crystal, space group, method, calculated min. direct gap [eV]
SrAl2ZrO6, Imm2, GLLB-SC, 6.324